Calculated properties

Compound; System; Method; Remark; Hopping distance for the barrier crossing [angstrom]; Maximum net displacement of a glass atom in the jump over the barrier [angstrom]; Energy barrier for that single jump from its higher-energy side at coarser settings [eV]; ETS − E(deeper site) for that single hop at coarser settings [eV]
densified amorphous SiO2; one CO molecule, at one cell's bottleneck, in a ring of 9 Si and 9 O atoms, centred 2.12 Å from the nearest atom of the undisturbed glass, closest contact C to O 2.38 Å; r²SCAN+rVV10; the glass is a bond-switching model; 3.5; 0.5; 0.18; 1.06
low-k organosilicate glass (SiCOH) with a 2:3 CH3:Si ratio (Si27C18O45H54 supercell); one Cl2 molecule, single-cell bottleneck, center-to-nearest-atom distance 1.81 Å in the pristine glass, closest approach 2.61 Å between Cl and H; r²SCAN+rVV10; "the glass is a bond-switching model; for the intact gas, which may also react with the glass; a lower path may be missing; the top is approximate, as no saddle converged"; 0.9; 0.4; 0.79; 0.80